{"compound": "amorphous-phase InGaZnO4", "system": "O atom (bonded to 2 In and 1 Ga; 3.52 Å from the defect) at an O vacancy (charge +2; the missing O was bonded to 2 In and 1 Zn; nearest metals In at 1.9 Å, In at 2.3 Å, Zn at 2.4 Å, Ga at 3.4 Å and Ga at 3.5 Å)", "method": "LAK on r2SCAN geometries", "remark": "such values missed their lab check; a learned potential made the glass; includes a lasting rearrangement of the glass", "¹⁷O quadrupolar coupling constant C_Q [MHz]": 3.95}